When MgCd2ZnTe4 (Pmm2) is calculated with DFT (r2SCAN), the heat of formation is -0.7 eV per atom. We ran hybrid DFT (HSE06) on CoNi2Zn (P4/mmm) (remark: doubtful: it includes the strain energy of another functional's geometry) and found that its heat of formation is -0.1 eV per atom.